Calculated properties

| formula | symmetry | system | method | result | expt. |
|---|---|---|---|---|---|
| orthorhombic palladium arsenide PdAs₂ | Pnnm | - | r2SCAN | density 7.53 g/cm3; formation energy ΔEcp relative to the most competing phases 23 meV/atom; E_coh per atom 3.60 eV/atom; electronic density of states at the Fermi level N(EF) 0.26 per eV per atom | PdAs2 (Pa-3): density = 7.9 g/cm³ |
| hexagonal Re-Os compound ReOs₆ | P6₃/m | - | r2SCAN | V/N 14.1 Å^3/atom | - |
| tetragonal Li-Sm-Tl-Pb compound Li₄SmTl₄Pb | P4/m | - | r2SCAN | formation energy per atom -0.31 eV/atom | - |
| orthorhombic K-Pd-Bi compound K₂PdBi₂ | Cmcm | non-spin-polarized | PBE | V/N 38.4 Å^3/atom | - |
| orthorhombic potassium cadmium telluride K₂Cd₂Te₃ | Imm2 | - | r2SCAN | formation energy per atom -0.86 eV/atom | - |
| trigonal lanthanum magnesium silver phosphide LaMgAgP₂ | P3m1 | - | HSE06 | calculated bandgap 1.24 eV | - |
| monoclinic P₂Pb₂Se₆ | P2₁/c | - | r2SCAN+rVV10 | V/N 26.0 Å^3/atom | - |
| orthorhombic Pd-Pt-Zn compound PdPtZn | Pnma | - | PBE | formation energy per atom -0.42 eV/atom | - |